Computed values

Formula	Symmetry	System	Functional	Remark	Result
CH3C(CH2)(CH3)NH2 on Ru(0001)	-	-	rev-vdW-DF2	this method missed its lab check	formation energy referenced to gas-phase CH4, NH3 and H2 1.47 eV
reaction Hf(N(CH3)2)2(NH2)* → Hf(N(CH3)2)(NH2)* + N(CH3)2* on Hf/N-terminated HfN(100)	-	-	rev-vdW-DF2	this method missed its lab check; the program warned about an electronic state	activation energy from the adsorbed reactant 0.81 eV
clean (10-10) surface of InN	-	neutral Mg atom on In's site, 1.61 nm² surface cell	r2SCAN+rVV10	this method missed its lab check; may include the trapping of the dopant's carrier	energy change on moving the atom from the sixth layer to the top layer -0.94 eV; E_seg (layer 6 → layer 2), negative if favorable -0.17 eV; ΔE_seg from layer 6 to layer 3, negative when the atom prefers layer 3 -0.31 eV; ΔE_seg (L6 → L4), <0 favourable -0.08 eV
gaseous tetrakis(tert-butoxo)zirconium (Zr(OtBu)4)	-	C atom (bonded to O and 3 C; one of 4 alike), molecule in vacuo	HSE06 ΔSCF on r2SCAN+rVV10 geometries	its lab check passed, but lacked some of these elements	C 1s BE (vs. E_vac, one-point calibration to experiment) 291.80 eV; carbon 1s core-electron binding energy shift (ΔCEBE) from C bonded to 4 H in gaseous CH4 0.96 eV
interstitial H in amorphous In-Ga-Zn oxide (In:Ga:Zn = 4:1:1)	-	mean over O sites bonded to 4 In	DFT-r2SCAN	a learned potential made the glass; not checked against measurements	energy offset from the mean O site, q = +1 0.14 eV
pristine InP(110)	-	reaction Si2H6(g) → SiH3* + SiH3* (dissociative adsorption; SiH3 goes to the In atom and SiH3 to the P atom) at two top atoms that surface each other across a trough (bare In and bare P), 1.47 nm² supercell	r2SCAN+rVV10	-	out-of-plane dipole moment change per cell from the starting surface to the transition state (outward positive) -0.03 e Å; transition-state Hirshfeld charge of the reacting indium atom 0.25 e; transition-state Hirshfeld charge of the reacting phosphorus atom -0.21 e; change in the cell's outward dipole (with the products adsorbed, from the surface before the step) -0.07 e Å
freestanding (110)-oriented HfO2 thin film 8 cation layers thick, cut from the ferroelectric orthorhombic Pca2_1 phase	-	bare 2×1 slab, polar axis along c	r2SCAN+rVV10	the same calculation in HSE06 missed its lab check; the k-mesh can miss a band edge	E_vac − E_VBM(bulk) averaged over both surfaces 6.25 eV
dication [Ga(CH3N5)(OH)(H2O)4]²⁺ in water	-	octahedral, singlet, ligand bound by 1 ring N, protonated at ring N; ligand, in any protonation state: 5-aminotetrazolate	ωB97M-V/SMD//B3LYP-D4 with no outer waters	-	q_IAO(Ga) 1.33 e; intrinsic atomic orbital charge on the 5-aminotetrazolate ligand 0.31 e; mean q_IAO per H₂O ligand 0.22 e; q_IAO(OH ligand) -0.52 e; most positive H atomic charge (IAO) 0.449 e
silicon	Fd-3m, #227	ordered Sn-for-Si substitution (1 per 16 Si sites), neutral Si15Sn supercell, space group F-43m, uniaxial tension along [111], all other stress components relaxed	RPBE	-	true stress at 1% tensile strain 1.58 GPa; true stress at 2.5% tensile strain 3.88 GPa; true stress at 5% tensile strain 7.43 GPa; true stress at 7.5% tensile strain 10.5 GPa; true stress at 10% tensile strain 13.1 GPa; true stress at 12.5% tensile strain 15.0 GPa
reaction NiCl2* + SiCl3* → NiCl* + SiCl4* on Ni-terminated δ-Ni2Si(100) (axes b < a < c)	-	-	harmonic transition-state theory on optB88-vdW//rev-vdW-DF2	the same calculation in rev-vdW-DF2 missed its lab check on barriers; further bonds break past the saddle	log10 of the forward rate constant in site⁻¹ s⁻¹ at 200 °C and unit coverages 1.9; log10 of the forward rate constant in site⁻¹ s⁻¹ at 300 °C and unit coverages 3.8; log10 of the forward rate constant in site⁻¹ s⁻¹ at 400 °C and unit coverages 5.1; log10 of the site-normalized backward rate constant in s⁻¹ at unit coverages, 300 °C 12.7
reaction Ti(CH3CH(CH3)O)* + H* → Ti* + CH3CH(CH3)OH* on Si-terminated C49-TiSi2(021) (axes a < c < b)	-	-	rev-vdW-DF2	this method puts whole depositions too far uphill	energy change of the surface reaction, each species adsorbed on its own 1.91 eV
aqueous scission of the silicon–oxygen bond in SiF3-OSi(OH)3 (a molecular model for SiO2) by H3PO4 in the presence of H3O⁺	-	3 extra explicit H2O, [preassociated etchant] = 1 M, associative alternative to the lowest-energy path found	ωB97M-V/C-PCM//B3LYP-D4	this method missed its lab check	maximum Gibbs energy rise from the reactants or any minimum to a later transition state at 25 °C 65.0 kJ mol⁻¹
CH3C(CH3)CH3 adsorbed on Si-terminated tetragonal WSi2(112)	-	-	r2SCAN+rVV10//rev-vdW-DF2	the same calculation in rev-vdW-DF2 missed its lab check	formation energy with CH4(g) and H2(g) as reference states 1.42 eV
a-InGaZnO4 (cooling rate 3 K/ps)	-	In atom (neighbours O at 2.12, 2.12, 2.13, 2.19, 2.49 and 2.52 Å; nearest metal Zn at 3.00 Å; 4.62 Å from the defect) at an O vacancy (charge +1; the missing O was bonded to 2 In and 1 Ga; nearest metals In at 2.0 Å, Ga at 2.0 Å, In at 2.1 Å, Ga at 3.3 Å and Zn at 3.5 Å)	HSE06 on r2SCAN geometries	not checked against measurements; a learned potential made the glass; it may ionize in a larger cell; this method's Ga and In couplings were 30 to 70% too small in two measured radicals; the isotropic part lacks core polarization; this form is never the stable one in HSE06	isotropic hyperfine interaction with the indium-115 nucleus 80.3 MHz; ¹¹⁵In hyperfine interaction along the principal axis of weakest coupling 78.8 MHz; A_mid(¹¹⁵In) (hyperfine principal value of intermediate magnitude) 78.9 MHz; strongest principal hyperfine coupling to the indium-115 nucleus 83.3 MHz
rutile TiO2 supercell (8 formula units) with 1 Sb substituting for Ti and 1 N for O	-	lowest-energy configuration found, zero stress, space group Imm2	DFT-PBEsol	not checked against measurements	lowest optical phonon frequency at q = 0 (24-atom cell, no non-analytic correction) 52 cm^-1; maximum optical phonon frequency at Γ (24-atom cell, LO–TO splitting neglected) 833 cm^-1
magnesium oxide	-	point defect Y_Mg, q = +1, defect density 1×10²⁰ cm⁻³, without phonon-carrier scattering	HSE06 (partly with r2SCAN force constants) + T-matrix and Boltzmann transport	the same calculation in r2SCAN missed its lab check on dopants that give free carriers; the defect's scattering is probably a little low	phonon thermal conductivity at 300 K with mean free paths limited to 20 nm by boundary scattering 16.0 W/(m K); phonon thermal conductivity at 300 K with mean free paths limited to 100 nm by boundary scattering 24.2 W/(m K); phonon thermal conductivity at 300 K with mean free paths limited to 1000 nm by boundary scattering 32.2 W/(m K)